sapphire (Al₂O₃), pair made of an Y-for-Al substitution and a H interstitial, defect charge +1, C1 point symmetry | RPBE at r2SCAN's lattice | bond length r(H–O) in the defect centre: 1.000 angstrom | d(H···O) from the defect H to the closest acceptor it faces: 1.709 angstrom
aqueous oxidation of the Ge-Si bond of GeH2(SiH3)-SiH3 (a cluster model of SiGe) by peracetic acid with HF, 1 mol dm⁻³ preassociated etchant, 3 further water molecules treated explicitly, oxidation in one elementary step | r2SCAN-D4/SMD//B3LYP-D4 (remark: this method missed its lab check; ωB97M-V's barriers for Ge and SiGe are far above those from measured etch rates) | free energy of activation ΔG_act (25 °C, max. rise from reactants or any prior minimum): 71.1 kJ mol⁻¹ | decadic logarithm of the Eyring–Polanyi rate per bond in s⁻¹ at 25 °C with the pre-formed etchant complex at 1 mol dm⁻³: 0.3
amorphous HfO₂ film on a monolayer of MoS₂, Hf atom (bonded to 8 O at 2.06 to 2.30 Å; 5.6 Å into the amorphous HfO2 from the interface) in a stack | r2SCAN ΔSCF on HSE06+D3(BJ) geometries (remark: atoms' shifts narrowly missed their lab check; one small model of the interface; the frozen core made Hf's shifts 21% too large in test molecules) | Hf 4f BE shift (reference: mean peak position inside the amorphous HfO₂ film): 0.05 eV
gaseous Cr(CO)5(PH3) | PBE0-D3(BJ) | shortest Cr-C distance, centre to ligand: 1.856 angstrom | longest center-to-ligand Cr-C distance: 1.881 angstrom | r(Cr-P) between the central atom and the ligand: 2.313 angstrom | intrinsic atomic orbital charge on the central Cr: 0.25 e | Bader charge of the central Cr atom: 1.08 e
H atom loss from gaseous RuH₃ to form RuH₂ | ωB97M-V//ωB97X-D3(BJ) (remark: not checked against measurements) | BDE at 0 K: 2.50 eV
the gas-phase dissociative electron attachment e⁻ + TeH(SMe) → Te(SMe) + H⁻ | r2SCAN-D4//ωB97X-D3(BJ) (remark: not checked against measurements) | reaction threshold energy from thermochemistry at 0 K: 1.75 eV
a-SiO₂ with a surface OH coverage of 4.1 per nm², reaction [C5H13O2Si]* + Ru(tmm)(CO)3 → [C5H13O2Si]Ru(tmm)(CO)2* + CO (Ru(tmm)(CO)3 = tricarbonyl(trimethylenemethane)ruthenium) at a full inhibitor layer of trimethoxy(propyl)silane (bound by Si(nPr)(OMe)3 + H* → SiC5H13O2* + CH4O; 2.8 per nm²), 1.45 nm² surface unit cell, gas-phase pressure of 10 Pa | transition-state theory on optB88-vdW//r2SCAN+rVV10 (remark: not checked against measurements; an unconfirmed saddle; one patch of a glass that a learned potential made; the slab has a lower form; with estimated vibrations) | activation energy for reaction out of the adsorbed state from the Arrhenius equation at 250 °C: 1.59 eV | decadic logarithm of the rate coefficient in s⁻¹ for reaction out of the adsorbed state at 250 °C: -3.4 | common logarithm of the rate coefficient for the reverse process (per second) at 250 °C: 9.6 | log10 of the reaction probability at 250 °C: -16.1
gaseous Zn(MeCp)2 | PBE0-D3(BJ) | molecular dipole moment: 1.57 D | HOMO energy level: -5.69 eV | calculated E_gap (HOMO-LUMO): 5.12 eV | zero-point vibrational energy (ZPVE): 580.8 kJ mol⁻¹ | absolute entropy at 298 K (standard state): 495 J/(mol K) | ω of the strongest IR band (harmonic): 802 cm⁻¹
YNiGa [Pnma], r2SCAN structure, axes b < a < c | r2SCAN with spin–orbit coupling | resistivity–mean free path product for transport along a, constant-λ approximation: 14.9 ×10⁻¹⁶ Ω m² | ρλ along the b axis at constant λ: 12.9 ×10⁻¹⁶ Ω m² | ρ₀λ product along c (constant mean free path approximation): 23.5 ×10⁻¹⁶ Ω m² | resistivity scaling figure of merit ρλ (constant-λ approximation, from orientation-averaged σ): 16.0 ×10⁻¹⁶ Ω m²
W native oxide, modeled as a-WO₃ with 4.1 OH/nm², reaction Hf(NO3)4 → Hf(NO3)3* + NO3*, 1.46 nm² supercell | optB88-vdW//r2SCAN+rVV10 (remark: r2SCAN+rVV10 missed its lab check on barriers; one patch of a glass that a learned potential made; the saddle covers only part of the step) | energy barrier with respect to the adsorbed state: 0.69 eV | transition-state energy relative to the separated reactants: -0.84 eV
a-InGaZnO₄ cooled at a rate of 270 × 10¹² K/s, O atom (neighbours Zn at 1.91 Å (which has 4 O), Ga at 1.97 Å (5 O), In at 2.10 Å (5 O); 3.74 Å from the defect) at an O vacancy holding one H (charge -1; as H on metal; the missing O was bonded to 2 In and 2 Ga; nearest metals Ga at 2.1 Å, In at 2.4 Å, Ga at 2.4 Å, In at 2.8 Å and In at 3.2 Å) | HSE06 ΔSCF on r2SCAN geometries (remark: not checked against measurements; a learned potential made the glass; it may ionize in a larger cell; metals trap two of the electrons, and in HSE06 such forms are almost never as stable as charge +1; includes a lasting rearrangement of the glass; without the cell's charged background, about 0.2 eV higher per unit of positive charge) | O 1s core-level binding energy shift relative to the O average in the defect-free film: -0.60 eV
pair of neutral Co and Sr atoms in vacuum, lowest-lying state found, measured from the free-atom dissociation limit | scalar-relativistic MP2 (remark: not checked against measurements; less sure, as one determinant describes the pair poorly; far from CCSD(T), as second order isn't enough) | pair potential V(r) at r = 1.6 Å: 2.363 eV | pair potential V(r) at r = 1.8 Å: 0.027 eV
aqueous cleavage of the As-O bond of As(OH)2-OAs(OH)2 (a cluster model of the native oxide of a III-V compound of As) by HF2⁻, 3 more waters included explicitly, 1 mol dm⁻³ etchant, proceeds directly with no adduct | PBE0-D3(BJ)/SMD//B3LYP-D4 (remark: this method missed its lab check; the change with temperature is unreliable) | log10 k (Eyring, per bond, k in s⁻¹, 80 °C, 1 M etchant): 2.6
4H-SiC [P6₃mc], Zr-for-C substitution, 4H polytype, C k site, charge state +1, 1 unpaired electron, Zr relaxed off-site, free-carrier scattering neglected, defect concentration 1×10²⁰ cm⁻³ | HSE06 (partly with r2SCAN force constants) + T-matrix and Boltzmann transport (remark: the same calculation in r2SCAN missed its lab check on dopants that give free carriers; the defect's scattering is probably a little low; leaves out scattering by the defect's spin or reorientation; from a small supercell, whose images affect the defect strongly) | κ_lat perpendicular to c at 300 K: 143 W/m-K | κph(300 K) along c: 135 W/m-K
amorphous In-Ga-Zn oxide (In:Ga:Zn = 10:1:1), In atom (with a share of the trapped electrons; neighbours O at 2.11, 2.11, 2.14 and 2.33 Å; nearest metal In at 3.01 Å; 2.08 Å from the defect) at an O vacancy (charge 0; the missing O was bonded to 4 In; nearest metals In at 1.9 Å, In at 2.1 Å, In at 2.3 Å, In at 2.3 Å and In at 3.4 Å) | LAK ΔSCF on r2SCAN geometries (remark: not checked against measurements; a learned potential made the glass) | In 3d core-level binding energy shift relative to the In average in the defect-free film: -0.15 eV
Si(100)-(2×1), with one H on each dimer atom, reaction Mo(NMe2)4 → Mo(NMe2)3* + NMe2* (opening one of the surface's Si-Si bonds; Mo(NMe2)4 = tetrakis(dimethylamido)molybdenum), 1.18 nm² cell | rev-vdW-DF2//r2SCAN+rVV10 (remark: r2SCAN+rVV10 missed its lab check on barriers; a higher saddle may lie on the way; a structure isn't fully relaxed; an electron probably moves on adsorption; an unconfirmed saddle) | energy barrier with respect to the adsorbed state: 1.03 eV